orthorhombic Pb4O3Br2 [No. 68] by HSE06+D3 => heat of formation -1.08 eV atom⁻¹
orthorhombic Sc6Ni5 [No. 71] by DFT-r2SCAN => heat of formation -0.40 eV atom⁻¹
orthorhombic LaIr [No. 63] by r²SCAN+rVV10 => heat of formation -0.70 eV atom⁻¹
tetragonal NaYOs3Si3 [No. 129] by DFT-r2SCAN => heat of formation -0.46 eV atom⁻¹
Cu3AgBe4 [P4/mmm] by DFT-r2SCAN => heat of formation -0.03 eV atom⁻¹
InGaAsP [R3m] by DFT-r2SCAN => heat of formation -0.41 eV atom⁻¹
CsRbNi12In14 [P2/m] by r²SCAN+rVV10 => heat of formation -0.21 eV atom⁻¹
cubic VMnFeSi [No. 216] by DFT-r2SCAN => heat of formation -0.41 eV atom⁻¹
monoclinic Nd2MgSiO6 [No. 14] by DFT-r2SCAN => heat of formation -3.40 eV atom⁻¹
CdZn3S4 [I-42m] by DFT-r2SCAN => heat of formation -0.93 eV atom⁻¹
rhombohedral YIn2Te4 [No. 166] by r²SCAN+rVV10 => heat of formation -0.79 eV atom⁻¹
tetragonal NiPt2Sn6 [No. 100] by DFT-r2SCAN => heat of formation -0.30 eV atom⁻¹
Cd3Al2Sn3As8 [P-42m] by r²SCAN+rVV10 => heat of formation -0.25 eV atom⁻¹
tetragonal Ta8Si9As7 [No. 99] by DFT-r2SCAN => heat of formation -0.53 eV atom⁻¹
trigonal CaLaLuO2F4 [No. 156] by DFT-r2SCAN => heat of formation -4.11 eV atom⁻¹
tetragonal Lu2BiO2 [No. 139] by r²SCAN+rVV10 => heat of formation -2.92 eV atom⁻¹